First-principles data

crystal, symmetry, theory, effective mass of electrons [m_0]
K₃Na₆SbAs₂O₁₂, I222, DFT-r2SCAN, 0.54